NbC (niobium carbide) in #225, point defect Cd_Nb by optB86b-vdW on r2SCAN geometries (remark: not checked against measurements) -> solution energy of Cd relative to bulk Cd and bulk Nb 5.47 eV
an extra Cr atom in amorphous Si3N4, charge 0, mean over cells' lowest sites by r2SCAN (remark: not checked against measurements; a learned potential made the glass; the guest binds to a flaw of the glass in some cells; the glass settled further in some cells) -> incorporation energy with respect to bulk Cr 0.43 eV, solution energy relative to a free chromium atom -3.06 eV
AlMo₃ in #223, C at a vacancy trap on the Mo sublattice, C coordination: 4 Mo + 2 Al, vacancy E_f included, reference states: C (diamond) and pure Mo by r2SCAN (remark: not checked against measurements) -> E_sol (no ZPE) 4.17 eV
TiSi₂ (titanium disilicide) in #63, C at a vacancy trap on the Ti sublattice, C adjacent to 3 Si and 2 Ti, including the cost of creating the vacancy, CH₄ as C source with H₂ as by-product, elemental reservoir for the removed Ti by RPBE on rescaled r2SCAN geometries (remark: not checked against measurements) -> E_sol (no ZPE) 5.81 eV, ZPE-corrected solution energy (ZPE from r2SCAN) 5.29 eV
PtAl₂ (platinum dialuminide) in #225, point defect Sb_Pt by r2SCAN (remark: not checked against measurements) -> solution energy of Sb relative to bulk Sb and bulk Pt 2.51 eV
V₂N (divanadium nitride) in #162, point defect Y_V by optB86b-vdW on r2SCAN geometries (remark: not checked against measurements) -> solution energy of Y relative to bulk Y and bulk V 2.13 eV
a-Ga₂O₃, one Ar atom, lowest-energy site in one cell, centered 2.38 Å from the nearest atom of the pristine glass, shortest contact Ar–O 2.64 Å by rev-vdW-DF2 on r2SCAN+rVV10 geometries (remark: not checked against measurements; a learned potential made the glass) -> binding energy of the dissolved species in the host (free gas as zero, negative if bound) 0.94 eV
AlTi₂N in #194, point defect Os_N by RPBE on r2SCAN geometries (remark: not checked against measurements) -> heat of solution of osmium (references: bulk Os, N₂) 7.72 eV